DFT results

r²SCAN gives Al substituting for Si in Ba3SiO5 (P-43m) (1 in 4) an a-axis length of 5.491 angstrom, an average nearest-neighbor distance at the 4-coordinate dopant site of 1.780 angstrom and a relative change in mean atomic volume of 0.130 %. PBEsol predicts that tetragonal CuZr₂Sb₃ (P-4m2, tetragonal) has a DOS near E_F (about ±0.4 eV) of 0.565 states/eV per atom. r2SCAN+D3(BJ)+SOC gives tetragonal VMo(101) (P4/nmm, tetragonal) (slab thickness = 10.9 Å) (remark: doubtful: it includes the strain energy of another functional's geometry) a surface energy per unit area of 3.6 J/m2. vdW-DF2 gives the (010) surface of Cu2GeO3 (Cc) (10.6 Å film) a conduction band minimum below the vacuum level of 5.7 eV. r2SCAN+D3(BJ) predicts that Zr substituting for Hf (ZrHf) in rhombohedral HfPt₂S₆ (R-3, rhombohedral) (1 in every 4 substituted) has a computed maximum bandgap in the neighbourhood of the Fermi energy of 1.434 eV and a computed ε(lowest unoccupied) − ε(highest occupied) of 1.434 eV. r²SCAN predicts that cubic LiTaCoAl (F-43m, cubic) has a computed maximum bandgap in the neighbourhood of the Fermi energy of 1.091 eV and a computed ε(lowest unoccupied) − ε(highest occupied) of 1.091 eV. PET-OMat-S (machine-learned potential) predicts that tetragonal PtNi₂Ga(100) (I-4m2, tetragonal) (slab thickness = 5.6 Å) has a surface energy per unit area of 1.8 J/m2. WC predicts that orthorhombic La₂Rh₅B₄ (Fmmm, orthorhombic) has a DOS near E_F (about ±0.4 eV) of 0.362 states/eV per atom. sX-LDA predicts that Ga substituting for In (GaIn) (next to 1 In and 3 Te) in hexagonal ordered InTe₀.₅Se₀.₅ (P-6m2, hexagonal) (1 in every 16 substituted) has a computed maximum bandgap in the neighbourhood of the Fermi energy of 0.407 eV and a computed ε(lowest unoccupied) − ε(highest occupied) of 0.407 eV. TM predicts that Ga substituting for Sn (GaSn) (site 1 of 5) in triclinic Sn₅Ge₂Si₅ (P1, triclinic) (1 in every 10 substituted) (remark: doubtful: it includes the strain energy of another functional's geometry) has a substitution energy of -0.2 eV. HSE06 predicts that Rh3Ni (I4/mmm) (remark: doubtful: it includes the strain energy of another functional's geometry) has an E_form of -0.1 eV per atom. TASK gives scheelite-type PrAsO₄ a largest local spin magnetic moment μ_spin of 1.840 μB.